Calculated properties

r2SCAN meta-GGA gives FeB2 (Pnma) (+2% biaxial strain in the (010) plane) a strain energy per atom of 11.94 meV/atom and an average in-plane stress (σxx + σyy)/2 (tensile > 0) of 13.17 GPa.
GLLB-SC predicts that caesium peroxide (No. 71) has an electron effective mass of 0.75 m_0.
DFT (PBE) gives TiSiC2 (No. 186) (+1.6% (11-20) biaxial strain) (remark: doubtful) a static dielectric constant ε0 of 19.8.
DFT (PBE) gives intermetallic Mn3Pt12Al (No. 187) a net magnetization of 0.73 μB per atom.